Sr₆Br₅Cl₇ in Amm2, No. 38 / r2SCAN+rVV10 / ΔH_f -2.6 eV atom⁻¹
NbFe₄Pt in F4̄3m, No. 216 / r2SCAN / ΔH_f -0.2 eV atom⁻¹
CaNiCrO(PO4)2 in Pnma / r2SCAN+U / ΔH_f -2.5 eV atom⁻¹
ordered Ba₀.₅Ca₀.₅S in R3̄m, No. 166 / r2SCAN+rVV10 / ΔH_f -2.4 eV atom⁻¹